- Mn2N3 (P-3m1): DFT-r2SCAN volumetric mass density 4.33 g/cm^3, ΔE vs. competing phases 508 meV atom⁻¹, cohesive energy E_c 4.13 eV/atom, DOS at the Fermi level 0.45 per eV per atom
- SrV3NSe4 (P-1): DFT-r2SCAN volumetric mass density 4.74 g/cm^3, ΔE vs. competing phases 83 meV atom⁻¹, cohesive energy E_c 4.72 eV/atom
- Mn1 Ni2 O6 (P-31m, no. 162): r²SCAN+U+rVV10 volumetric mass density 4.98 g/cm^3, ΔE vs. competing phases 174 meV atom⁻¹
- Be4 Hg1 Se5 (C2, no. 5): r²SCAN+rVV10 volumetric mass density 5.52 g/cm^3, ΔE vs. competing phases 41 meV atom⁻¹, cohesive energy E_c 3.74 eV/atom
- La2 N1 P1 Se4 (P2_1, no. 4): r²SCAN+rVV10 volumetric mass density 5.62 g/cm^3, ΔE vs. competing phases 104 meV atom⁻¹, cohesive energy E_c 4.97 eV/atom, DOS at the Fermi level 0.12 per eV per atom
- Te1 Zn1 (Im-3, no. 204): r²SCAN+rVV10 volumetric mass density 2.08 g/cm^3, ΔE vs. competing phases 564 meV atom⁻¹, cohesive energy E_c 2.06 eV/atom; vs lab value: Te1 Zn1 (F-43m): cohesive energy = 109 kcal/mol, or 2.36 eV per atom; Te1 Zn1 (cubic, F-43m): density = 5.636 g/cm³ (single crystal, 298 K)
- Ga3 V4 Zn1 (P-4m2, no. 115): DFT-PBEsol volumetric mass density 7.32 g/cm^3, ΔE vs. competing phases 72 meV atom⁻¹, DOS at the Fermi level 0.93 per eV per atom
- H2 Hf1 O1 (Pmmn, no. 59): DFT-r2SCAN volumetric mass density 10.38 g/cm^3, cohesive energy E_c 5.12 eV/atom, DOS at the Fermi level 0.01 per eV per atom
- Ge2 O5 W1 (P2_1/c, no. 14): DFT-r2SCAN volumetric mass density 5.36 g/cm^3, ΔE vs. competing phases 216 meV atom⁻¹, cohesive energy E_c 5.37 eV/atom
- Pa1 Sn1 (Fm-3m, no. 225), spin-restricted: r²SCAN+rVV10 volumetric mass density 9.90 g/cm^3, cohesive energy E_c 5.21 eV/atom, DOS at the Fermi level 1.887 per eV per atom
- LaSc2Ge3 (P63/mmc): DFT-r2SCAN volumetric mass density 5.25 g/cm^3, ΔE vs. competing phases 166 meV atom⁻¹, cohesive energy E_c 4.69 eV/atom, DOS at the Fermi level 0.76 per eV per atom
- Cl2 Cu1 (I4_1/a, no. 88): r²SCAN+U volumetric mass density 3.40 g/cm^3, ΔE vs. competing phases 28 meV atom⁻¹; vs lab value: Cl2 Cu1 (monoclinic, C2/m): density = 3.4 g/cm³ (298 K)
- Au1 Bi1 O6 Sc2 (P1, no. 1): r²SCAN+rVV10 volumetric mass density 7.83 g/cm^3, ΔE vs. competing phases 35 meV atom⁻¹, cohesive energy E_c 5.51 eV/atom
- Cu1 O6 Sr2 Ta1 (R-3, no. 148): r²SCAN+U volumetric mass density 7.02 g/cm^3, ΔE vs. competing phases 26 meV atom⁻¹
- Au1 N1 S1 Si1 (Pbca, no. 61): r²SCAN+rVV10 volumetric mass density 7.01 g/cm^3, ΔE vs. competing phases 231 meV atom⁻¹, cohesive energy E_c 4.65 eV/atom
- GaNbMoO7 (P1): r²SCAN+rVV10 volumetric mass density 5.54 g/cm^3, ΔE vs. competing phases 30 meV atom⁻¹, cohesive energy E_c 5.96 eV/atom
- Nb1 O4 Pd1 (C2/c, no. 15): DFT-r2SCAN volumetric mass density 5.75 g/cm^3, cohesive energy E_c 5.48 eV/atom, DOS at the Fermi level 0.105 per eV per atom
- Ba1 O5 Ru1 Sn1 (R-3m, no. 166): DFT-r2SCAN volumetric mass density 7.10 g/cm^3, ΔE vs. competing phases 62 meV atom⁻¹, cohesive energy E_c 5.15 eV/atom
- IrTaNbO7 (P21/c): r²SCAN+rVV10 volumetric mass density 8.44 g/cm^3, cohesive energy E_c 6.65 eV/atom, DOS at the Fermi level 0.186 per eV per atom
- BaCo2SnN2 (P-1): DFT-r2SCAN volumetric mass density 6.03 g/cm^3, ΔE vs. competing phases 92 meV atom⁻¹, cohesive energy E_c 4.31 eV/atom, DOS at the Fermi level 0.59 per eV per atom
- As1 Au1 Fe2 (P2_1/m, no. 11): r²SCAN+rVV10 volumetric mass density 10.72 g/cm^3, ΔE vs. competing phases 125 meV atom⁻¹, cohesive energy E_c 4.13 eV/atom, DOS at the Fermi level 0.52 per eV per atom
- Bi1 Ga5 P4 (Pmn2_1, no. 31): r²SCAN+rVV10 volumetric mass density 5.28 g/cm^3, ΔE vs. competing phases 31 meV atom⁻¹, cohesive energy E_c 3.57 eV/atom, DOS at the Fermi level 0.08 per eV per atom
- Ag3 Al1 P2 (P6_3/mmc, no. 194): r²SCAN+rVV10 volumetric mass density 6.34 g/cm^3, ΔE vs. competing phases 359 meV atom⁻¹, cohesive energy E_c 3.29 eV/atom, DOS at the Fermi level 0.33 per eV per atom
- C1 Mo5 Si3 (P6_3/mcm, no. 193): DFT-r2SCAN volumetric mass density 8.01 g/cm^3, ΔE vs. competing phases 41 meV atom⁻¹, cohesive energy E_c 5.84 eV/atom, DOS at the Fermi level 0.51 per eV per atom
- Bi1 Ga1 O3 (Pca2_1, no. 29): r²SCAN+U+rVV10 volumetric mass density 7.96 g/cm^3
- B6 Ga1 Ti4 (Cmmm, no. 65): DFT-PBEsol volumetric mass density 5.16 g/cm^3, ΔE vs. competing phases 51 meV atom⁻¹, DOS at the Fermi level 0.27 per eV per atom
- Na2Si2O5·10H2O (C2, no. 5), spin-restricted: r²SCAN+rVV10 volumetric mass density 1.92 g/cm^3, cohesive energy E_c 4.04 eV/atom
- InVO3 (C2): r²SCAN+U volumetric mass density 6.04 g/cm^3, ΔE vs. competing phases 29 meV atom⁻¹
- Ba1 Si2 (Pbcm, no. 57): LAK volumetric mass density 3.30 g/cm^3, ΔE vs. competing phases 40 meV atom⁻¹; vs lab value: Ba1 Si2 (orthorhombic Ba1 Si2 type, Pnma): density = 3.54 g/cm³
- Ga1 Gd1 O2 (C2/m, no. 12): DFT-r2SCAN volumetric mass density 6.65 g/cm^3, ΔE vs. competing phases 64 meV atom⁻¹, cohesive energy E_c 5.86 eV/atom, DOS at the Fermi level 0.03 per eV per atom
- Au2 Ni1 O4 Zr1 (P-1, no. 2): r²SCAN+U volumetric mass density 9.44 g/cm^3, ΔE vs. competing phases 99 meV atom⁻¹
- Lu3CuO5 (R-3): DFT-r2SCAN volumetric mass density 9.14 g/cm^3, ΔE vs. competing phases 117 meV atom⁻¹, cohesive energy E_c 6.64 eV/atom